DFT results

HSEsol gives the (100) face of Ba2Au intermetallic [I4/mcm, no. 140] (15.7 Å thick film) a computed band gap Eg of 0.00 eV.